{"compound": "amorphous InGaZnO4", "system": "O atom (bonded to 2 In and 1 Ga; 3.28 Å from the defect) at interstitial H (charge +1; as a hydroxyl; nearest metals Ga at 2.3 Å, In at 2.6 Å, Ga at 2.6 Å, Zn at 2.7 Å and Ga at 2.9 Å)", "method": "r2SCAN", "remark": "not checked against measurements; a learned potential made the glass; without the cell's charged background, about 0.2 eV higher per unit of positive charge; with the core hole its sign may differ", "O 1s binding energy shift without final-state effects, relative to the O average in the defect-free film [eV]": 0.19, "initial-state contribution to the O 1s binding energy shift, referenced to the same atom with no defect present [eV]": 0.02}